Calculated properties

Compound; Space group; Functional; Remark; Result
Cd2PbAs2; P-3m1; HSE06 with spin-orbit coupling; -; "band gap by HSE06 with spin-orbit coupling 0.07 eV; inversion energy by HSE06 (negative if inverted) 0.07 eV; topological band gap by HSE06 0.00 eV"
MnCu2P2; P-4m2, #115; DFT (r2SCAN); the magnetic order is undecided; "largest atomic moment 3.35 μB; magnetisation 0.00 T; size of the spin polarisation at Fermi level 0.0 %; lead of parallel spins over the best other order -1 meV per magnetic atom"